| crystal | space group | system | theory | remark | result |
|---|---|---|---|---|---|
| 4H-carborundum | P6₃mc | F interstitial adjacent to the F interstitial, 4H polytype, 0 charge state, C1 symmetry | PBEsol at r2SCAN's lattice | - | F–C bond length at the defect 1.564 Å; average interatomic distance between the defect's F nearest to Si and its 2 neighbouring Si atoms 1.857 Å |
| adsorbate-free (111) surface of CoSi₂ with Si/Co/Si as its top three atomic layers | - | F atom (in CF; bonded to C) of reacted CF2 (split into CF (on Co and Si) and F (on Si)), at a coverage of 0.91/nm² | r2SCAN+rVV10 | other products may be lower | F-C bond distance 1.40 Å; height relative to the topmost heavy atom of the surface before adsorption 1.5 Å |